crystal, case, theory, remark, result
interstitial H in amorphous In-Ga-Sn oxide (In:Ga:Sn = 4:1:1), 155-atom sample no. 1, HSE06 hybrid DFT, a learned potential made the glass; not checked against measurements; the RPA puts such levels lower in energy, "transition level below conduction band (+1/-1, between each charge's most stable site, counting only the hydride at -1) -1.34 eV; transition level below conduction band (+1/-1, between each charge's most stable site) -0.77 eV"
pair of neutral Be and Zr atoms in vacuum, "spin treatment: unrestricted, state: lowest found", scalar-relativistic r2SCAN, -, expectation value of S² (1.4 Å apart) 0.00; expectation value of S² (1.5 Å apart) 0.00; expectation value of S² (1.6 Å apart) 0.00; expectation value of S² (1.8 Å apart) 6.27; expectation value of S² (2 Å apart) 6.28; expectation value of S² (2.2 Å apart) 6.24
gaseous MoCl4(OiPr)⁻, "triplet, anion of: tetrachloro(isopropoxo)molybdenum", ωB97X-D3(BJ), -, Hirshfeld charge on the Mo atom 0.57 e; least positive Hirshfeld charge on one Cl atom -0.40 e; most positive Hirshfeld charge on one Cl atom -0.28 e; Hirshfeld charge on the isopropoxo ligand -0.24 e; Hirshfeld spin population on the Mo atom 1.64; lowest Hirshfeld spin population on one Cl atom 0.05
zinc-blende SiGe, "fluorine interstitial neighboring a germanium vacancy, an ordered alloy, charge -2, spin 1/2, about Cs symmetry, nucleus: Si with 4 Ge at 2.40 to 2.42 Å, 6.27 Å from the atom with the most spin, mean of 2 alike", DD-PBE0 on HSE06 geometries, -, net spin on the atom (in its Voronoi cell) 0.017 electrons